| compound | space group | case | functional | remark | result |
|---|---|---|---|---|---|
| chromium adatom on free-standing single-layer phosphorene | - | - | rev-vdW-DF2 | the same atoms are lower as another defect; not checked against measurements | binding energy of the free neutral atom to the sheet (positive if bound) 1.94 eV |
| Si0.5Ge0.5(100) bearing OH at the Si end and H at the Ge end of each dimer, zigzagging along the dimer row | - | gain peak (mostly the Ge-H stretch of GeH bonded to three Si) in the infrared difference spectrum (after less before, reacting groups only, field normal to the surface, 20 cm-1 line width) of the step O-H* + HfCl4 → O-HfCl3* + HCl, 1.2 nm² cell | r²SCAN+rVV10 | one random arrangement of the alloy; the product may have lower forms | harmonic normal-mode frequency 2081 cm⁻¹ |
| gas-phase ligand exchange Pt(MeCp)(CH3)3 + Al(C2H5)3 → Pt(C2H5)(MeCp)(CH3)2 + Al(C2H5)2(CH3) | - | - | ωB97M-V//ωB97X-D3(BJ) | not checked against measurements | reaction enthalpy ΔH_r (298 K) -19.1 kJ/mol; reaction Gibbs free energy (T = 100 °C, p = 1 bar) -20.6 kJ/mol; reaction Gibbs free energy (T = 200 °C, p = 1 bar) -21.5 kJ/mol; reaction Gibbs free energy (T = 300 °C, p = 1 bar) -22.6 kJ/mol; reaction Gibbs free energy (T = 400 °C, p = 1 bar) -23.7 kJ/mol |
| rock salt AlN with Zn on 4.17% of the cation sites and Sn on 4.17% of the cation sites | - | stress-free, one quasi-random Al44Zn2Sn2N48 cell | r²SCAN+rVV10 | - | CN_eff(Al) 5.9; average length of bonds to Al 2.027 angstrom; CN_eff(Sn) 6.0; average length of bonds to Sn 2.110 angstrom; CN_eff(Zn) 5.9; average length of bonds to Zn 2.134 angstrom |
| Ruddlesden-Popper phase Ba4Hf3O10 | - | (001) film at +2% biaxial strain, space group I4/mmm, the ideal Ruddlesden-Popper cell's axes a ≤ b | PBEsol on r²SCAN+rVV10 geometries | this method missed its lab check; functionals give different space groups | ion-clamped dielectric constant in the a direction 4.55; relative permittivity at optical frequencies for E ∥ b 4.55; cc component of the high-frequency dielectric tensor ε_∞ 4.61 |
| C on Si's site near the interface of nitrided SiO2 on the polar faces of 4H-SiC | - | 1.9 Å into the amorphous SiO2 from interface 2, the C face, (000-1), of 4H-SiC against nitrided SiO2, at a site bonded to 4 O, Fermi level at the VBM of 4H-SiC, against graphite and Si | DFT-HSE06 | one site in one model; not checked against measurements | ΔE_f, charge state +2 5.45 eV; ΔE_f, charge state +1 5.69 eV; ΔE_f, charge state 0 6.24 eV |
| Ni(CH2CHCH2)2* → Ni(CH2CHCH2)* + CH2CHCH2* on the Al/Ni-terminated NiAl(110) surface with 12.8 preadsorbed Al atoms/nm² | - | 0.94 nm² cell | RPBE//rev-vdW-DF2 | the surface itself rearranges; the top lies below the separated reactants or products | E_TS − E_IS, with the adsorbed reactant as initial state -0.04 eV; saddle-point energy with respect to the gaseous reactant -0.88 eV |
| breaking of the Si–O bond (Si(OH)2-O in ring Si(OH)2O(SiH2O)3, cluster model of SiO2) by HF in aqueous solution | - | 3 further explicit waters, etchant at 1 mol/L, associative path | LC-ωPBE-D3(BJ)/SMD//B3LYP-D4 | this method missed its lab check; in ωB97M-V/SMD it lies below a neighboring minimum, so is no barrier from that side | TS2 free energy referenced to the free reactants (H-transfer step, T = 25 °C) 34.3 kJ/mol |
| BF3 adsorbed on the bare (0001) facet of Ti | - | coverage 0.84 per nm², reacted: split into BF2 (on Ti) and F (on Ti), 1 B-F bond opened | vdW-DF2 | the same calculation in r2SCAN+rVV10 missed its lab check; other products may be lower | reactive chemisorption energy, gas-phase reference (negative = exothermic) -2.33 eV |
| a-SiO2 carrying 1.4 free OH nm⁻² | - | reaction Si(SCH3)3* + CH3SH(g) → Si(SCH3)4* + H* (on O) at a top Si atom (originally bonded to 4 O), 1.45 nm² cell | rev-vdW-DF2//r²SCAN+rVV10 | not checked against measurements; a state is an ion pair, not a neutral adsorbed molecule; a state may be metastable; one patch of a glass that a learned potential made; the site is in a strained three-membered ring; the surface is metastable, as it has a lower form | ligand-uptake reaction energy 0.00 eV |
| amorphous GaZnO_x (Ga/Zn = 2/1) | - | O atom (bonded to 2 Ga and 1 Zn; 2.60 Å from the defect) at an O vacancy holding one H (charge -1; as H on metal; the missing O was bonded to 3 Ga; nearest metals Ga at 1.2 Å, Ga at 1.8 Å, Ga at 2.8 Å, Ga at 2.9 Å and Zn at 3.5 Å) | DFT-r2SCAN | such values missed their lab check; a learned potential made the glass; metals trap two of the electrons | C_Q (e²qQ/h) of ¹⁷O 5.91 MHz; quadrupolar asymmetry parameter η_Q 0.34 |
| a single Co adatom on Ru(0001) with Mo in a quarter of its top layer | - | - | transition-state theory on PBEsol with r²SCAN+rVV10's prefactor | not checked against measurements; the added element's arrangement is assumed | site-to-site jump frequency per path along the easiest direction at 25 °C 880000 s⁻¹; site-to-site jump frequency per path along the easiest direction at 100 °C 1.8e+07 s⁻¹; site-to-site jump frequency per path along the easiest direction at 250 °C 5.6e+08 s⁻¹; site-to-site jump frequency per path along the easiest direction at 400 °C 3.8e+09 s⁻¹ |
| amorphous InGaO_x (In/Ga = 1/5) | - | O atom (bonded to 1 In and 2 Ga; 2.91 Å from the defect) (the higher in shift of 2 such) at an O vacancy (charge +2; the missing O was bonded to 1 In and 2 Ga; nearest metals In at 1.9 Å, Ga at 2.0 Å, Ga at 2.6 Å, Ga at 2.7 Å and In at 3.3 Å) | DFT-r2SCAN | not checked against measurements; a learned potential made the glass; includes a lasting rearrangement of the glass; without the cell's charged background, about 0.2 eV higher per unit of positive charge; with the core hole its sign may differ | O 1s binding energy shift in the initial-state approximation, relative to the O mean in the pristine film 0.51 eV; initial-state oxygen 1s core-electron binding energy minus that of the same atom without the defect 0.42 eV |
| first transition state in the aqueous cleavage of the Si-N bond of Si(OSiH3)3-NHSiH3 (a cluster model of silicon oxynitride) by HO2⁻ (keeping its O-O bond) | - | 3 further explicit waters, etchant at 1 mol/L, associative path; at this point: Si-O forms | ωB97M-V/SMD//B3LYP-D4 | - | Si-N Wiberg bond order (bond to the leaving group) 0.81; central Si atomic charge (IAO) 1.84 e; IAO atomic charge on the departing N atom -1.18 e; Wiberg index of the developing Si···O bond 0.17 |
| Rh | Fm-3m | free-standing 2.96 nm thick (110) film, 22 atomic layers | DFT-r2SCAN | magnetic here, unlike the bulk, perhaps spuriously; functionals differ widely on its moments | density of states at the Fermi level 1.27 states/(eV atom) |
| bixbyite In2O3 | Ia-3 | nearest-neighbor O_{i}–Mo_{In} pair, charge 0, spin 1/2, on the In site with 6 O at a mean 2.19 Å, about C1 symmetry | DFT-HSE06 | - | net unpaired spin on all indium atoms combined 0.04 electrons; net unpaired spin on all molybdenum atoms combined 0.83 electrons; net unpaired spin on all oxygen atoms combined 0.13 electrons |